180° polarization domain wall on the (010) plane of orthorhombic ZrO₂ (space group No. 29, Pca2_1), with the tetragonal pattern reversed and the polar layers shifted by half a cell, at +2% biaxial strain across the polar axis
functional: r²SCAN+rVV10
average zirconium bond length within a domain: 2.181 angstrom
mean Zr bond length at the domain wall: 2.182 angstrom
mean Zr bond length at the transition state for domain-wall motion: 2.182 angstrom